Simulation summary

Li3MnV2S6 in C2/m, #12 by r²SCAN -> E_form -1.3 eV per atom
SrBi2TiO6 in R3, #146 by r²SCAN -> E_form -2.2 eV per atom
K4FeNp3O12 in Im-3m, #229 by r²SCAN -> net magnetization 0.0 μ_B/atom
C3H3Cu3I3N3 in Pnma, #62 by r2SCAN+rVV10 -> electron effective mass 5.60 m_e
Ca3MgGa in Cmcm, #63 by r²SCAN -> CIELAB lightness L* 80, color coordinate a* 2, CIELAB b* 5, colour coordinate C* (CIELAB) 6
Pd4Zn3Si in I4/mmm by r²SCAN -> nearest-neighbour Pd–Si distance 2.58 Å, nearest-neighbour Pd–Zn distance 2.58 Å
Si2BAs in I-42d, #122 by GW (G0W0 from HSE06) -> computed band gap E_g 0.9 eV
Cu4AgAu3 in I4/mmm, #139 by r²SCAN -> E_form 0.0 eV per atom
Cm3AsSe2 in Immm by r2SCAN+rVV10 -> nearest-neighbour distance d(Cm–As) 2.89 Å, nearest-neighbour distance d(Cm–Se) 2.93 Å
Mg4MnS5 in C2/m, #12 by r²SCAN -> m*_h (9° off [101]) 2.0 m_e, hole effective mass along the b axis 2.5 m_e, m*_h (11° off [10−1]) 5.5 m_e
KPuSn2Br8 in P2/m, #10 by r2SCAN+rVV10 -> E_form -1.3 eV per atom
CaLa3Ru in Pm-3m by r²SCAN -> stiffness matrix element C11 62.1 GPa, stiffness matrix element C12 27.9 GPa, stiffness matrix element C44 16.2 GPa
Fe2CoRh in P4/mmm, #123 by r²SCAN -> nearest-neighbour Fe–Co distance 2.54 Å, nearest-neighbour Fe–Rh distance 2.54 Å
Cu2HfTe2Se in C2/m, #12 by r²SCAN -> electron effective mass 0.83 m_e
CaLaNi2P2 in P-3m1, #164 by r²SCAN -> mean atoms-in-molecules (AIM) basin volume for Ca 13.2 Å³, mean atoms-in-molecules (AIM) basin volume for La 20.6 Å³, mean atoms-in-molecules (AIM) basin volume for Ni 15.7 Å³, mean atoms-in-molecules (AIM) basin volume for P 22.7 Å³
InAl3N4 in Cm by r²SCAN -> mean atoms-in-molecules (AIM) basin volume for In 13.7 Å³, mean atoms-in-molecules (AIM) basin volume for Al 4.0 Å³, mean atoms-in-molecules (AIM) basin volume for N 16.8 Å³
Mg3Ir3Ga2 in Immm, #71 by r²SCAN -> unscreened free-carrier plasma energy ħω_p 4.65 eV, lowest principal unscreened plasma frequency 3.37 eV, lowest plasmon energy ħω_pl 17.06 eV, localised surface plasmon Q factor (−ε_1/ε_2) for 633 nm light 0.23, solar absorptance of an opaque sample 40 %, daylight transmittance of a 10 nm film 32 %
ThSc3Ru4 in R-3m by r²SCAN -> unscreened free-carrier plasma energy ħω_p 3.84 eV, lowest principal unscreened plasma frequency 3.76 eV, lowest plasmon energy ħω_pl 12.09 eV, solar absorptance of an opaque sample 43 %, daylight transmittance of a 10 nm film 26 %, width of the energy range where the principal components of Re ε differ in sign 0.00 eV
YFe in R-3m by r2SCAN+rVV10 -> imaginary part of the interband dielectric function at 3 eV 12, imaginary part of the interband dielectric function at 5 eV 5.2
BaNbO2N in P4/mmm, #123 by r²SCAN -> mean atoms-in-molecules (AIM) basin volume for Ba 21.1 Å³, mean atoms-in-molecules (AIM) basin volume for Nb 9.4 Å³, mean atoms-in-molecules (AIM) basin volume for O 12.5 Å³, mean atoms-in-molecules (AIM) basin volume for N 14.0 Å³
SrCa2Fe6As6 in C2/m, #12 by r²SCAN -> Sr 4d PDOS at E_F (states/eV/Sr atom) 0.067, Ca 3d PDOS at E_F (states/eV/Ca atom) 0.060, Fe 3d PDOS at E_F (states/eV/Fe atom) 0.15, As 4s PDOS at E_F (states/eV/As atom) 0.006, As 4p PDOS at E_F (states/eV/As atom) 0.047
Rb3LaPm2Te6 in C2/m, #12 by r2SCAN+rVV10 -> E_form -1.7 eV per atom
CaNi2SiP in I4mm, #107 by r²SCAN -> nearest-neighbour Ni–P distance 2.27 Å, nearest-neighbour Ni–Si distance 2.29 Å, nearest-neighbour Ca–P distance 3.01 Å
Au8Zn3 in C2/m, #12 by r²SCAN -> small-sphere absorption in water over the 400–700 nm range 26 μm²/μm³, small-sphere absorption in water over the 700–1350 nm range 1.8 μm²/μm³
Sc2MgAu4Al in R-3m, #166 by r²SCAN -> E_form -0.8 eV per atom
Ba2Cu3As4 in Ibam by r²SCAN -> CIELAB lightness L* 71, color coordinate a* -2, CIELAB b* 0.00, colour coordinate C* (CIELAB) 2
Rb4PaF10 in C2/m, #12 by r²SCAN -> effective density of states at the valence band edge at room temperature 1.6e+21 cm^-3, separation of the two highest valence bands in the VBM spin channel 0.02 eV, absolute energy difference between the majority- and minority-spin VBMs 0.00 eV
VCrRuAl in F-43m by r²SCAN -> real dielectric function ε_1(633 nm) 13, imaginary permittivity ε″ at 633 nm 22
Pa2U2Se7 in Imm2 by r²SCAN -> 4p orbital population per Se atom (occupied states) 4.4, barycentre of the filled part of the Se 4p band referenced to the Fermi energy -3.58 eV
Li2AgGeF8 in Cmmm, #65 by r²SCAN -> V/N 11 Å³ per atom
InGaSn2 in P4/mmm by r²SCAN -> nearest-neighbour In–Ga distance 3.22 Å, shortest Sn–Sn distance 3.22 Å
FeCo2Pt in I-4m2, #119 by r²SCAN -> resistivity–mean free path product along the worst axis 10.6 ×10⁻¹⁶ Ω m², current spin polarization 48 %